HfSiO4 in I41/amd (+1% uniaxial strain along [001]) was studied in GLLB-SC, where its hole conductivity effective mass (directional harmonic mean) equals 3.009 m_0. Within optB88-vdW, r-BN (pressurized to 6 GPa) (remark: doubtful) is found to have a hole conductivity effective mass (directional harmonic mean) of 0.909 m_0. Within rVV10, C₁₀H₁₂O₈ in P1̄ (remark: doubtful) is found to have a hole conductivity effective mass (directional harmonic mean) of 5.277 m_0. Within DFT (r2SCAN), Na₂KP in Pmmn (remark: doubtful) is found to have a hole conductivity effective mass (directional harmonic mean) of 0.483 m_0. Ca₂AsI in P3m1 (shear strain of +3.38% between the [0001] and [11̄00] directions) was studied in PBEsol+D3(BJ)+SOC (remark: doubtful), where its hole conductivity effective mass (directional harmonic mean) equals 0.963 m_0. Within DFT-PBEsol, Ca₂Sr₂Sb₂Te in I4/mmm is found to have a hole conductivity effective mass (directional harmonic mean) of 0.206 m_0. C6H5N3OS in P21 (at 6 GPa) was studied in DFT (LDA), where its hole conductivity effective mass (directional harmonic mean) equals 3.472 m_0. Within DFT-PBEsol, Zn₄P₆N₁₂S in I4̄3m (-3% axial strain in the [111] direction) (remark: doubtful) is found to have a hole conductivity effective mass (directional harmonic mean) of 1.873 m_0. TlVF8 in Amm2 (-1% uniaxial strain along [001]) was studied in DFT (r2SCAN) (remark: doubtful), where its hole conductivity effective mass (directional harmonic mean) equals 0.876 m_0. RbNa2Tl3I6 in C2/m was studied in vdW-DF-C09, where its hole conductivity effective mass (directional harmonic mean) equals 0.813 m_0. Within DFT (r2SCAN), ZnMgCd₆S₆Se₂ in Fmm2 ((010)-plane biaxial strain: +2.4%) is found to have a hole conductivity effective mass (directional harmonic mean) of 0.404 m_0, a strain energy of 7.774 meV/atom and a mean in-plane stress (negative in compression) of 2.211 GPa. SnSi3O6 in R3 (on the lattice of SnGe3O6) was studied in SCAN, where its hole conductivity effective mass (directional harmonic mean) equals 0.626 m_0. Within DFT-PBEsol, RbTaP2O8 in C2/m (+1.5% uniaxial strain along [001]) (remark: doubtful) is found to have a hole conductivity effective mass (directional harmonic mean) of 3.316 m_0. C4H10F4GeS2 in P21/c (at 6 GPa) was studied in r2SCAN+D3(BJ) (remark: doubtful), where its hole conductivity effective mass (directional harmonic mean) equals 7.290 m_0. CdTl₂GeS₄ in I4̄2m was studied in TM, where its hole conductivity effective mass (directional harmonic mean) equals 0.645 m_0. NbLu₃O₇ in Pnma was studied in DFT (r2SCAN), where its hole conductivity effective mass (directional harmonic mean) equals 1.855 m_0, its Voigt–Reuss–Hill shear modulus equals 83.38 GPa, its VRH Young's modulus equals 210.8 GPa, its Poisson's ratio (Hill) equals 0.264 and its aggregate compressional wave velocity V_P equals 5.471 km/s. In₄SrBaO₈ in P1 was studied in DFT (r2SCAN) (remark: doubtful), where its hole conductivity effective mass (directional harmonic mean) equals 2.170 m_0. Within hybrid DFT (HSE06), La2Te2HF in P-6m2 (remark: doubtful: two programs disagree under PBEsol) is found to have a hole conductivity effective mass (directional harmonic mean) of 0.579 m_0. Cd₆S₂Se₃Te in Pm (+1.6% axial strain in the [001] direction) was studied in PBEsol+D3, where its hole conductivity effective mass (directional harmonic mean) equals 0.177 m_0. Within OFR2, NiMnTe in R3m (remark: doubtful: the gap is so narrow that the bands may be inverted) is found to have a hole conductivity effective mass (directional harmonic mean) of 0.114 m_0. SiGe₅N₈ in Pm was studied in hybrid DFT (HSE06) (remark: doubtful: two programs disagree under PBEsol), where its hole conductivity effective mass (directional harmonic mean) equals 7.023 m_0. HfZrO4 in Pc was studied in DFT (r2SCAN), where its hole conductivity effective mass (directional harmonic mean) equals 1.831 m_0. SnC₂N₂Se₂ in P1̄ (pressurized to 1 GPa) was studied in rev-vdW-DF2 (remark: doubtful), where its hole conductivity effective mass (directional harmonic mean) equals 0.909 m_0. Within hybrid DFT (HSE06), HfK₂PoO₆ in Fm3̄m (remark: doubtful) is found to have a hole conductivity effective mass (directional harmonic mean) of 1.386 m_0. Within DFT (r2SCAN), MnBa₂P₂O₈ in C2/m (remark: doubtful) is found to have a hole conductivity effective mass (directional harmonic mean) of 1.960 m_0. Within DFT-PBEsol, Y3ScO6 in R3 (+1.6% uniaxial strain along [0001], other dimensions held) (remark: doubtful) is found to have a hole conductivity effective mass (directional harmonic mean) of 2.627 m_0. WZrSrO₆ in P312 was studied in DFT (r2SCAN) (remark: doubtful), where its hole conductivity effective mass (directional harmonic mean) equals 3.233 m_0. Within MS1, Ba5P2OSe in P4/mmm is found to have a hole conductivity effective mass (directional harmonic mean) of 0.418 m_0. CaBa₃Se₄ in P4/mmm was studied in DFT-PBEsol, where its hole conductivity effective mass (directional harmonic mean) equals 0.451 m_0, its Voigt–Reuss–Hill shear modulus equals 24.02 GPa, its VRH Young's modulus equals 60.51 GPa, its C11 equals 71.77 GPa and its C12 equals 39.23 GPa. AgScSeS in R3m was studied in v2-sregTM, where its hole conductivity effective mass (directional harmonic mean) equals 0.334 m_0. C₂H₉N₁₁O₈ in C2/c (pressurized to 1.5 GPa) was studied in r2SCAN+rVV10, where its hole conductivity effective mass (directional harmonic mean) equals 4.176 m_0. ZnHg₂Mg₂Se₅ in Imm2 was studied in DFT-PBEsol, where its hole conductivity effective mass (directional harmonic mean) equals 0.198 m_0, its Voigt–Reuss–Hill shear modulus equals 16.09 GPa, its VRH Young's modulus equals 43.74 GPa, its Poisson's ratio (Hill) equals 0.359 and its aggregate compressional wave velocity V_P equals 3.583 km/s.